First-principles data

[HSE06 hybrid DFT] Pd6Ag5Bi (space group Cmmm, #65): N(E) within ~0.4 eV of EF = 0.244 states/eV per atom
[DFT (PBEsol)] PtAgBi2O6 (space group R3, #146), neutral N interstitial (N_i), 30-atom supercell: N(E) within ~0.4 eV of EF = 0.317 states/eV per atom
[AM05] ordered Hf0.5Zr0.5N (space group P321, #150): N(E) within ~0.4 eV of EF = 0.545 states/eV per atom
[optB88-vdW] Sc3C2Sb (space group P63/mmc, #194): N(E) within ~0.4 eV of EF = 0.557 states/eV per atom
[N12-SX] PdCuZn2 (space group P4/mmm, #123): N(E) within ~0.4 eV of EF = 0.266 states/eV per atom
[HSE06 hybrid DFT] HfCoAl5 (space group P4/mmm), neutral Al-on-Hf antisite, 28-atom cell: N(E) within ~0.4 eV of EF = 0.283 states/eV per atom
[OFR2] Zr3CoGe2 (space group Pnma, #62): N(E) within ~0.4 eV of EF = 0.701 states/eV per atom
[DFT (PBEsol)] HfCu8In3 (space group P1, #1), neutral antisite Cu on the In sublattice (Cu_In) (next to 12 Cu and 4 In), 36-atom supercell: N(E) within ~0.4 eV of EF = 0.254 states/eV per atom
[r²SCAN+SOC] ScSnTe (space group P4/nmm, #129), substitutional In impurity at the Sc site (In_Sc), 1/8 substitution: N(E) within ~0.4 eV of EF = 0.480 states/eV per atom
[r²SCAN+rVV10] MgScCo4B4 (space group P4/mmm, #123), substitutional Ag impurity at the Mg site (Ag_Mg), 1/4 substitution: N(E) within ~0.4 eV of EF = 0.346 states/eV per atom
[HSE06 hybrid DFT] In5N3P2 (space group R3m, #160), neutral P vacancy (V_P) (site 1 of 2), 30-atom supercell: N(E) within ~0.4 eV of EF = 0.093 states/eV per atom
[SCAN+rVV10] θ-Al2Cu, substitutional Li impurity at the Al site (Li_Al), doped with 6.25% lithium: N(E) within ~0.4 eV of EF = 0.333 states/eV per atom